Simulation summary

[r2SCAN] amorphous InGaZnO4 of low density (5.24 g/cm³), 13 O atoms (those within 4 Å of the defect) at an O vacancy holding one H (charge -1; as H on metal; the missing O was bonded to 2 In and 2 Zn; nearest metals Zn at 2.1 Å, In at 2.2 Å, In at 2.3 Å, Zn at 2.3 Å and Ga at 3.4 Å) (remark: not checked against measurements; a learned potential made the glass; it may ionize in a larger cell; metals trap two of the electrons, and in HSE06 such forms are almost never as stable as charge +1; without the cell's charged background, about 0.2 eV higher per unit of positive charge): mean initial-state O 1s binding-energy shift (relative to the same atoms without the defect) = -0.04 eV